Computed values

bare Co(0001), surface Co atom (bonded to 9 Co, and to O of the adsorbate; level with the adsorbate-free surface's top heavy atom; one of 3 alike) beside the adsorbed product of the step MoOCl4 → MoOCl3* + Cl*, coverage 1.19 per nm² by r2SCAN on r2SCAN+rVV10 geometries (remark: the product may have lower forms) -> ground-state Bader charge of Co 0.20 e, Bader charge on Co in the core-hole state, including the charge of the hole 0.06 e, local spin moment m_s(Co) in the ground state 1.82 μ_B, spin magnetic moment localised on the cobalt site with the core-level vacancy present 0.50 μ_B